## Ti$_{2}$Pt$_{2}$S$_{3}$Se$_{5}$ (space group Pm, No. 6), +1.5% axial strain in the [001] direction
rVV10 results
remark: without LO-TO splitting
top zone-centre optical mode: 312 cm^-1

## Ru$_{5}$IrNi$_{3}$ (space group P31m, No. 157)
GGA-PBEsol results
remark: without LO-TO splitting
top zone-centre optical mode: 263 cm^-1